Calculated properties

Task: estimate the HSE06 result for a defect pair of a fluorine substitutional on oxygen and a vacancy on the oxygen sublattice in monoclinic HfO2 (on the O site with 3 Hf neighbours at a mean 2.08 Å and the O site with 3 Hf neighbours at a mean 2.08 Å, net spin 1 μB at charge +2 and 0 μB at charge +1, in a metastable form at charge +1) (remark: the pair isn't bound at some charges; the host also self-traps holes; such energies were too low in their lab check).
Answer: Eem for hole capture at q = +1 (vertical, if radiative) 2.83 eV and E_abs for hole photoemission to the valence band from q = +2 (vertical) 4.96 eV